Simulation summary

amorphous HfO2 with no terminating surface groups, (1-ethyl-1,4-cyclohexadiene)(ethylbenzene)ruthenium adsorbed, supercell area 1.19 nm², p_gas = 10 Pa; transition-state theory on optB88-vdW//r2SCAN+rVV10 (remark: not checked against measurements; one patch of a glass that a learned potential made); log10 of the equilibrium fractional coverage by the intact molecule, ignoring reactions (250 °C) 0.0
bare TiN(100) slab, reaction [C7H5O2]* + MoCl5 → Cl* + [C7H5O2]MoCl4* at a full inhibitor layer of benzoic acid (bound by PhCOOH → C7H5O2* + ½ H2; 5.6 per nm²), supercell area 1.78 nm², p_gas = 10 Pa; transition-state theory on optB88-vdW//r2SCAN+rVV10 (remark: not checked against measurements; each molecule is taken to wait as the bound ion; from a constrained structure, not a true saddle; its electronic state is in doubt; the adsorbed precursor is ionized, so this holds only at about one per cell; with estimated vibrations); log10 of the rate constant of the reaction from the adsorbed state in s⁻¹ (400 °C) -62.8